Simulation summary

monoclinic Hf2RhAu6 [C2/m]; DFT-r2SCAN; plasma energy ħω_p: 3.82 eV; RMS Fermi velocity: 5.37 ×10⁵ m/s; bulk resistivity × electron mean free path: 19.6 ×10⁻¹⁶ Ω m²; minimum plasma frequency: 3.06 eV; largest intraband plasma frequency: 4.32 eV; ρ0λ along the best axis: 16.7 ×10⁻¹⁶ Ω m²
orthorhombic Y2AgS [Cmcm]; DFT-r2SCAN; PDOS(EF) of yttrium 4d orbitals per eV per atom of Y: 0.74; PDOS(EF) of silver 4d orbitals per eV per atom of Ag: 0.054; PDOS(EF) of sulfur 3p orbitals per eV per atom of S: 0.059